Within RPBE//rev-vdW-DF2, CCCHCHCC adsorbed on the Mo (321) facet (remark: the same calculation in rev-vdW-DF2 missed its lab check) is found to have a formation energy with CH4(g) and H2(g) as reference states of 6.93 eV.

the reaction CH3OH* → CH3O* + H* on Co/Si-terminated CoSi2(110) was studied in optB88-vdW//rev-vdW-DF2 (remark: not checked against measurements), where its energy change of the surface reaction, each species adsorbed on its own equals -0.94 eV.

An F atom (bonded to Si of the surface) of reacted HF (split into F (on Si) and H (on Si)) on clean (010) face of orthorhombic NiSi (Pnma, shortest axis b) (adsorption density 0.89 nm⁻²) was studied in PBEsol ΔSCF on r2SCAN+rVV10 geometries (remark: not checked against measurements; the thin slab distorts; the surface is metastable, as it has a lower form; other products may be lower), where its F 1s binding energy shift relative to F bonded to H in gas-phase HF (work function of the adsorbate-free surface added) equals -4.51 eV.

Within ωB97M-V/C-PCM//B3LYP-D4, the aqueous cleavage of the Si-O bond of Si(OH)3-OCH3 (a cluster model of deposited SiO2) by water (+3 explicit H2O, pure H2O, associative) (remark: this method missed its lab check; the change with temperature is unreliable) is found to have a log10(k_Eyring/s⁻¹) per bond at 80 °C in pure water of -3.2 and a log10(k_Eyring/s⁻¹) per bond at 160 °C in pure water of -2.0.

Ti grown pseudomorphically on TiN(111), with O filling all sites of the next N layer was studied in r2SCAN+rVV10 (remark: this method missed its lab check on wetting; an idealized termination), where its film growth energy per atom for ML 1 with unstrained bulk metal as the reference (negative sign = wetting) equals 0.43 eV, its formation energy per atom of monolayer 2 relative to the unstrained bulk metal equals -0.52 eV, its formation energy per atom of monolayer 3 relative to the unstrained bulk metal equals 0.12 eV, its Δγ = (EML/sub − E_sub − N E_bulk)/A equals 0.89 J/m^2 and its first-layer binding energy per atom with respect to isolated gas-phase atoms (positive if bound) equals 4.45 eV.

an individual Rh atom on the (100) surface of Ta was studied in GGA-PBEsol (remark: the same calculation in r2SCAN+rVV10 missed its lab check on metal adatoms), where its ΔE_ads from the free atom (negative = exothermic) equals -8.110 eV.

Within HSE06 on r2SCAN geometries, an O atom (bonded to 1 Ga and 3 Zn; 3.91 Å from the defect) at an O vacancy (charge +2; the missing O was bonded to 2 In and 2 Zn; nearest metals Zn at 2.1 Å, In at 2.3 Å, In at 2.4 Å, Zn at 2.6 Å and Ga at 3.2 Å) in am-InGaZnO4 (remark: such values missed their lab check; a learned potential made the glass) is found to have an electric quadrupole coupling constant C_Q of the O-17 nucleus of -3.22 MHz.

Within rev-vdW-DF2//r2SCAN+rVV10, the removal of one surface atom as SiF2(g) on H-terminated Si(110) surface, one H atop each top Si atom, after F substitution of 2.4 H nm⁻² (1.25 nm^2 surface supercell) (remark: not checked against measurements; an upper bound) is found to have an E_removal (easiest site found, any ligands from the surface) of 4.34 eV.

Within one-shot HSE06 on r2SCAN+rVV10 orbitals and geometries, a polar o-phase (Pca21) Hf0.5Zr0.5O2 (101) film with 8 layers of metal ions and vacuum on both sides (polar axis c, Hf and Zr in alternate planes, at -1.5% biaxial strain, with 1 × (OH⁻ added on the positive face and H⁺ added on the negative face) per 36 Å² cell) (remark: not checked against measurements; sensitive to the arrangement of H; the k-mesh can miss a band edge) is found to have a bulk-based EA of the positively polarized surface of 1.28 eV and a depth of the bulk conduction band minimum below the vacuum level of the negative polar face of 1.24 eV.

A Se dopant on an O site (Se_O) in bixbyite In2O3 (q = 0) was studied in r²SCAN (remark: such values missed their lab check, which had only other elements), where its ΔEB(In 3d) w.r.t. perfect bulk (initial-state approx., 1 atom, 2.4 Å from defect center) equals 0.28 eV, its mean initial-state In 3d binding energy shift of 2 atoms at 2.5 Å from the defect centre, relative to the pristine crystal equals 0.30 eV and its ΔEB(In 3d) w.r.t. perfect bulk (initial-state approx., 1 atom, 2.6 Å from defect center) equals 0.31 eV.

the Σ33 (441)[1-10] symmetric tilt grain boundary in CsCl-type IrAl was studied in r²SCAN (remark: not checked against measurements), where its grain boundary energy per unit area equals 1.497 J/m^2 and its interfacial excess volume per unit area equals 0.45 Å.

Within r2SCAN+rVV10//rev-vdW-DF2, Ru(C2H4) adsorbed on the Ru (10-15) facet (remark: the same calculation in rev-vdW-DF2 missed its lab check) is found to have a ΔEf (vs. Ru(s), CH4(g), H2(g)) of 1.01 eV.

The reaction SiH2(NEt2)2 → SiH2(NEt2)* + NEt2* (SiH2(NEt2)2 = bis(diethylamino)silane) on bare W(110) (1.13 nm² cell) was studied in RPBE//r2SCAN+rVV10 (remark: not checked against measurements), where its energy of the adsorbed products relative to the separated reactants equals -1.25 eV.

Within GGA-PBEsol, B2 RhAl [Pm-3m] (remark: not checked against measurements) is found to have a ballistic conductance per unit area across the (001) plane of 0.481 ×10¹⁵ S/m², a ballistic conductance per unit area across the (110) plane of 0.423 ×10¹⁵ S/m², a ballistic conductance per unit area across the (111) plane of 0.430 ×10¹⁵ S/m² and a mean ballistic G/A, averaged over all planes of 0.443 ×10¹⁵ S/m².

One HF molecule in borophosphosilicate glass with three B and two P to 14 Si (modelled as Si28B6P4O75) (at one cell's lowest site, centred 2.08 Å from the nearest atom of the undisturbed glass, closest contact H to O 1.31 Å, at rest) was studied in r2SCAN+rVV10 (remark: the glass is a bond-switching model; for the intact gas, which may also react with the glass), where its ω_harm of the guest (highest mode, fixed host) equals 2170 1/cm, its harmonic vibrational frequency of the guest's 2nd highest mode with the glass atoms frozen equals 1050 1/cm, its 3rd highest harmonic frequency of the guest (host atoms fixed) equals 1010 1/cm, its 4th highest harmonic eigenfrequency of the guest with the glass immobilised equals 410 1/cm, its 5th highest harmonic eigenfrequency of the guest with the glass immobilised equals 240 1/cm and its 6th highest harmonic eigenfrequency of the guest with the glass immobilised equals 180 1/cm.

Si(nPr)Cl3 adsorbed on bare Cu2O(111) (coverage 0.81 per nm², reacted: split into SiC3H7Cl2 (on Cu and O) and Cl (on Cu), 1 Si-Cl bond opened) was studied in r2SCAN+rVV10 (remark: not checked against measurements; other products may be lower), where its reactive adsorption energy E_ads vs. gas-phase adsorbate (more negative = stronger binding) equals -2.68 eV.

the Rb + Ba system (two neutral atoms in free space) (energy: CM frame, scattering: classical, potential: repulsive part, state: lowest found) was studied in scalar-relativistic Hartree-Fock (remark: not checked against measurements), where its transport cross section at 100 eV equals 6.33 Å², its transport cross section at 300 eV equals 3.70 Å², its transport cross section at 1000 eV equals 1.91 Å² and its transport cross section at 3000 eV equals 1.00 Å².

an adlayer of atomic N on Si/Ti-terminated C54-TiSi2(131) (axes a < b < c) (1.11 nm² cell) was studied in optB88-vdW//rev-vdW-DF2 (remark: not checked against measurements; lies above a mixture of thinner and denser layers in rev-vdW-DF2), where its integral formation energy per adsorbate at 5.4 nm⁻², referred to gaseous N2 equals -1.31 eV.

Within HISS, interstitial H in amorphous In-Ga-Zn oxide (In:Ga:Zn = 2:3:1) (mean over samples) (remark: a learned potential made the glass; the activation energy is too high, to judge by measurements) is found to have a macroscopic migration barrier, highest saddle on the easiest long-range path minus deepest-site energy, q = +1 of 1.52 eV.

Within PBEsol (partly with r2SCAN force constants) + T-matrix and Boltzmann transport, Ti on Si's site in β-Si3N4 [P63/m] (neutral, 1e20 defects/cm³, 300 K, relaxation-time approximation) (remark: the same calculation in r2SCAN missed its lab check; this method makes the pure crystal's conductivity far too high) is found to have an upper cutoff frequency for 50% of the cumulative phonon thermal conductivity of 3.4 THz and a MFP at the 50% point of the phonon thermal conductivity accumulation function of 260 nm.

Within ωB97M-V//ωB97X-D3(BJ), WOCl4 + SiH4 → W(SiH3)(OH)Cl4 (addition, gas phase) is found to have an Eckart-barrier tunneling enhancement factor at the highest saddle point at 100 °C of 7.1, an Eckart-barrier tunneling enhancement factor at the highest saddle point at 200 °C of 2.8, an Eckart-barrier tunneling enhancement factor at the highest saddle point at 300 °C of 1.9 and an Eckart-barrier tunneling enhancement factor at the highest saddle point at 400 °C of 1.6.

Within DD-PBE0, O_i in amorphous Ga2O3 (site that forms a peroxide in charge state 0, with O–Ga bond lengths of 1.93 and 2.05 Å for one O and 1.85 and 2.02 Å for the other, EF at the CBM, referenced to ½O2) (remark: a learned potential made the glass; not checked against measurements, and a related check on crystals missed; one site in one model) is found to have an E_f (q = 0) of 1.23 eV and an E_f (q = -2) of -3.49 eV.

Within PBE0-D3(BJ)//ωB97X-D3(BJ), the gas-phase ion-pair formation e⁻ + Ge(OH)(dmap) → Ge(dmap)⁺ + OH⁻ + e⁻ (dmap: 1-dimethylamino-2-propoxo) (remark: not checked against measurements) is found to have a 0 K thermochemical threshold energy of 7.91 eV.

The reaction MoF6 → MoF5* + F* on bare Pt(111) (1.07 nm² cell, gas at 10 Pa) was studied in transition-state theory on rev-vdW-DF2//r2SCAN+rVV10 (remark: this method missed its lab check on sticking probabilities; a higher saddle may lie on the way; its electronic state is in doubt), where its log10(k_−1/s⁻¹) for the reverse step at 250 °C equals 10.9.

Cu interstitial in a-GeSe2 (Fermi level in the centre of the gap) was studied in r²SCAN (remark: not checked against measurements; a learned potential made the glass; no lower charge was tried; the guest binds to a flaw of the glass in some cells), where its thermodynamically stable charge state equals -1 e.

Within GGA-PBEsol, w-ZnO containing uncompensated V_O at 2.08% of the O sites (Zn48O47 supercell, cell shape and volume relaxed to zero stress) (remark: not checked against measurements) is found to have a longitudinal acoustic velocity along c (open circuit) of 6.23 km s⁻¹.

one F-for-Si substitution 2.5 Å deep in tetragonal MoSi2(112) with Si termination was studied in rev-vdW-DF2 (remark: this method missed its lab check on pure metals), where its energy to replace one silicon atom with fluorine, referred to gaseous HF less half a molecule of H2 and to solid silicon equals 3.08 eV and its solute segregation energy (zero at the corresponding site 4.4 Å deep, negative where this site is more stable) equals -0.27 eV.

A Ga atom (bonded to 3 C, and to O of the surface) of intact adsorbed GaEt3 on TiN(111), with a full layer of O in the places of the next N, and H on one O in three (coverage 1.08 per nm²) was studied in PBEsol ΔSCF on r2SCAN+rVV10 geometries (remark: not checked against measurements; an idealized termination; the hole is probably overscreened in this small cell), where its core-level Ga 2p3/2 binding-energy shift (relative to Ga bonded to 3 C in gaseous GaEt3, after adding the adsorbate-free surface's work function) equals -2.63 eV.

Within HSE, a B dopant on an Y site (B_Y) in YAG (Y3Al5O12) is found to have a ZPL position for electron capture by a center of charge +1 of 5.24 eV, a relaxation energy for electron capture in charge state +1 of 1.45 eV, a mean energy of the phonons coupled to electron capture by a center of charge +1 of 67 meV, a Huang–Rhys factor S (lower bound, electron capture, q = +1) of 21.6, a classical CC-diagram barrier to nonradiative electron trapping by a defect of charge +1 of 2.49 eV and an emission maximum assuming radiative electron capture by a center of charge +1 of 3.80 eV.

wurtzite GaN with 4.17% Mg and 4.17% Ti on the cation sublattice (fully relaxed, single Ga44Mg2Ti2N48 SQS) was studied in r2SCAN+rVV10, where its average Born effective charge of Ga perpendicular to the c axis equals 2.66 e, its mean Z*∥(Ga), parallel to c equals 2.79 e, its average Born effective charge of Mg perpendicular to the c axis equals 1.87 e, its mean Z*∥(Mg), parallel to c equals 2.01 e, its average Born effective charge of Ti perpendicular to the c axis equals 3.27 e and its mean Z*∥(Ti), parallel to c equals 3.75 e.

Within one-shot HSE06 on r2SCAN+rVV10 orbitals and geometries, a free-standing (001) film of 6 cation layers cut from polar orthorhombic (Pca21) ZrO2 (polar axis c, with 2 H2O taken up on each face per 27 Å² cell, faces named by its polarization as cut) (remark: not checked against measurements) is found to have an E(parent bulk) − E(monoclinic P21/c bulk) of 62.4 meV per cation.

a single Ni adatom on monolayer MoS2 under 1.5% of biaxial tension was studied in rev-vdW-DF2 (remark: the same calculation in r2SCAN+rVV10 missed its lab check on barriers), where its adatom migration barrier for hopping in the most favorable direction equals 0.789 eV.